Calculations on VNbO4 (Pc) with DFT (PBE) yield a DOS within ~0.4 eV of E_F of 0.386 states/eV per atom, a spin polarization ratio near the Fermi energy of 74.66 % and a largest single-site spin moment (m_max) of 1.301 Bohr magnetons.
Calculations on LiBiTiSnO6 (R3) (uniaxially strained by +2.25% along [11-20]) with DFT (PBEsol) yield a strain energy E_s of 1.751 meV per atom and an applied uniaxial stress (σ > 0 for tension) of 1.689 GPa.
With HSE06@PBE, we obtain for polar orthorhombic HfO2 (Pca2_1) a calculated band-gap energy of 6.30 eV. As measured, HfO2 (phase not stated) has a band gap of 5.8 eV (approximate value).
Calculations on W3MoS5Se3 (Pm) with GW (G₀W₀@PBE) yield a calculated band-gap energy of 1.32 eV.
Calculations on CaSrTi2O6 (P4/mmm) with SevenNet-0 (machine-learned potential) yield a ΔE_f of -3.15 eV/atom.
With GFN1-xTB (tight binding), we obtain for NbMo3S8 (Pmm2) (+2.4% (010) biaxial strain) (remark: doubtful: it relaxed to a cell whose proportions differ from the given one's by over 8%) a DOS within ~0.4 eV of E_F of 0.332 states/eV per atom, a strain energy E_s of 10.91 meV per atom and an average in-plane normal stress (+ tensile, − compressive) of 3.846 GPa.
With DFT (PBEsol), we obtain for TiSn (P63/mmc) (remark: doubtful) a DOS within ~0.2 eV of E_F of 1.020 states/eV per atom.
Calculations on CoCu (R-3m) (at 10 GPa) with DFT (PBE) yield a magnetic moment of 0.76 μB/atom.